First-principles data

crystal & symmetry & system & method & remark & result \\
\hline
MoIr & P4/mmm & - & DFT-PBEsol & - & DOS near EF (about ±0.2 eV) 0.522 states/eV per atom; avg. Fermi velocity vF 7.286 10⁵ m/s \\
Ta2Zr2Ru & I4/mmm & - & r2SCAN-L & - & DOS near EF (about ±0.2 eV) 1.022 states/eV per atom \\
HfIrGa & F-43m & - & DFT (LDA) & - & DOS near EF (about ±0.2 eV) 1.597 states/eV per atom; avg. Fermi velocity vF 2.340 10⁵ m/s \\
L12 VPd3 & - & (111) in-plane biaxial strain of +0.8% & SCAN+rVV10 & not the ground state & DOS near EF (about ±0.2 eV) 1.156 states/eV per atom; avg. Fermi velocity vF 2.359 10⁵ m/s; degree of spin polarisation around EF 80.80 %; maximum local spin moment 1.612 μB; energy relative to the unstrained structure 1.647 meV per atom; mean in-plane normal stress in the tension-positive convention 2.859 GPa \\
Nb2Pd & P4/nmm & - & hybrid DFT (HSE06) & - & DOS near EF (about ±0.2 eV) 0.648 states/eV per atom \\
MgZr2Au3 & P4/mmm & - & DFT-PBEsol & - & DOS near EF (about ±0.2 eV) 0.765 states/eV per atom \\
Sb3GaN2As2 & Amm2 & at the lattice parameters of In3GaN2As2 & DFT-PBEsol & - & DOS near EF (about ±0.2 eV) 0.452 states/eV per atom \\
Cu4Si & I4/m & uniaxial strain ∥ [001]: +2.25% & hybrid DFT (HSE06) & - & DOS near EF (about ±0.2 eV) 0.198 states/eV per atom; energy relative to the unstrained structure 2.297 meV per atom; uniaxial stress σ (positive in tension) 2.578 GPa \\
AgCu & Pm-3m & - & optB88-vdW & - & DOS near EF (about ±0.2 eV) 0.295 states/eV per atom; avg. Fermi velocity vF 12.56 10⁵ m/s; VRH shear modulus G 23.05 GPa; Hill-averaged Young's modulus 64.87 GPa; elastic constant C11 118.0 GPa; elastic constant C12 115.7 GPa \\
CrNi5 & Cmmm & at the lattice parameters of WNi5 & hybrid DFT (HSE06) & doubtful: the cell isn't fully relaxed & DOS near EF (about ±0.2 eV) 0.349 states/eV per atom; degree of spin polarisation around EF -37.25 %; maximum local spin moment 3.225 μB \\
CoAlSi & P2_1/m & - & DFT-PBEsol & - & DOS near EF (about ±0.2 eV) 0.481 states/eV per atom; VRH shear modulus G 83.26 GPa; Hill-averaged Young's modulus 211.5 GPa; ν (Hill average) 0.270; isotropic aggregate VP 7.474 km s⁻¹; transverse wave speed cT in a polycrystalline solid 4.196 km s⁻¹ \\
Sr2RhZn & Amm2 & - & hybrid DFT (HSE06) & - & DOS near EF (about ±0.2 eV) 0.482 states/eV per atom; avg. Fermi velocity vF 4.438 10⁵ m/s \\
NbTa2Mo5 & I4/mmm & - & hybrid DFT (HSE06) & - & DOS near EF (about ±0.2 eV) 0.408 states/eV per atom \\
MgTaNi2 & Fm-3m & at the lattice parameters of MgTaRu2 & BEEF-vdW & - & DOS near EF (about ±0.2 eV) 0.962 states/eV per atom; avg. Fermi velocity vF 3.015 10⁵ m/s; maximum local spin moment 0.000 μB \\
PdTeSe & P2_1/m & - & optB86b-vdW & - & DOS near EF (about ±0.2 eV) 0.453 states/eV per atom; E − E(P3m1) 12.08 meV per atom \\
TiTaCSi & Pmm2 & - & vdW-DF2 & - & DOS near EF (about ±0.2 eV) 0.556 states/eV per atom \\
PbMoF6 & R-3m & on the lattice of BaMoF6 & optB88-vdW & - & DOS near EF (about ±0.2 eV) 1.015 states/eV per atom; degree of spin polarisation around EF 100 %; maximum local spin moment 1.709 μB \\
GaGePb & R-3m & - & optPBE-vdW & - & DOS near EF (about ±0.2 eV) 0.379 states/eV per atom \\
Sc3ZnGa2 & P4/mmm & - & MS2 & - & DOS near EF (about ±0.2 eV) 0.528 states/eV per atom \\
ZrMoS4 & Pm & - & optB88-vdW & - & DOS near EF (about ±0.2 eV) 0.661 states/eV per atom \\
GaH3 & Immm & at the lattice parameters of AlH3 & optB88-vdW & - & DOS near EF (about ±0.2 eV) 0.168 states/eV per atom; avg. Fermi velocity vF 4.083 10⁵ m/s \\
Fe2Ni2Tl & R-3m & - & DFT-PBEsol & - & DOS near EF (about ±0.2 eV) 1.049 states/eV per atom; degree of spin polarisation around EF -60.07 %; VRH shear modulus G 32.02 GPa; Hill-averaged Young's modulus 89.97 GPa; elastic constant C11 272.9 GPa; elastic constant C12 129.7 GPa \\
Sn2Cu & C2/c & - & HSE12 & - & DOS near EF (about ±0.2 eV) 0.331 states/eV per atom \\
Sc2SbBi & P6_3/mmc & under 4 GPa & DFT-PBEsol & - & DOS near EF (about ±0.2 eV) 0.241 states/eV per atom \\
Ta8Hg & I4/mmm & - & hybrid DFT (HSE06) & - & DOS near EF (about ±0.2 eV) 0.594 states/eV per atom \\
HfAuAl & P-6m2 & - & v2-sregTM & - & DOS near EF (about ±0.2 eV) 0.485 states/eV per atom; avg. Fermi velocity vF 5.120 10⁵ m/s \\
Ru2GaAl & Fm-3m & at the lattice parameters of Co2GaAl & DFT-PBEsol & - & DOS near EF (about ±0.2 eV) 0.658 states/eV per atom; avg. Fermi velocity vF 5.975 10⁵ m/s \\
HfZrAs2S2 & Imm2 & - & DFT-PBEsol & - & DOS near EF (about ±0.2 eV) 0.169 states/eV per atom; VRH shear modulus G 74.73 GPa; Hill-averaged Young's modulus 183.9 GPa; ν (Hill average) 0.230; isotropic aggregate VP 5.420 km s⁻¹; transverse wave speed cT in a polycrystalline solid 3.209 km s⁻¹ \\
Ti3Cu2 & I4/mmm & at 2 GPa & HSE03 & - & DOS near EF (about ±0.2 eV) 0.829 states/eV per atom \\
Au7Rh & Fm-3m & on the lattice of Ir7Rh & DFT-PBEsol & - & DOS near EF (about ±0.2 eV) 0.441 states/eV per atom \\
MgLu3O & Pmmm & - & DFT (r2SCAN) & - & DOS near EF (about ±0.2 eV) 0.644 states/eV per atom; unscreened plasma energy averaged over polarisation directions 3.596 eV; product of resistivity and electron mean free path, averaged over directions 16.84 10⁻¹⁶ Ω m² \\
Pd3AgCu2 & P4/mmm & - & r2SCAN+SOC & - & DOS near EF (about ±0.2 eV) 0.754 states/eV per atom \\